Computed values

## SbF₃ (No. 40)
HSEsol results
strong-absorption onset (α = 10 μm⁻¹): 5.941 eV
589 nm extinction coefficient: 0.000

## Hf₃S₂SeTe₃ (No. 146)
r²SCAN+D3(BJ) results
remark: doubtful
strong-absorption onset (α = 10 μm⁻¹): 1.317 eV

## HfO₃ (No. 63), biaxially strained by +1% in the (010) plane
rev-vdW-DF2 results
strong-absorption onset (α = 10 μm⁻¹): 5.604 eV
reflectance at 589 nm: 12.91 %
refractive index at 589 nm: 2.122
589 nm extinction coefficient: 0.000
refractive index at 193 nm: 2.925
193 nm extinction coefficient: 0.562

## chalcopyrite-type CuPN₂, -0.8% uniaxial strain parallel to [001]
PBEsol results
strong-absorption onset (α = 10 μm⁻¹): 3.079 eV
reflectance at 589 nm: 23.14 %
refractive index at 589 nm: 2.853
589 nm extinction coefficient: 0.015
refractive index at 193 nm: 2.255
193 nm extinction coefficient: 0.874